- Cu$_2$Eu$_2$GeSi [P$\bar{6}$m2]: HISS (remark: doubtful: it relaxed to a cell whose proportions differ from the given one's by over 8%) theoretical E$_g$ 0.00 eV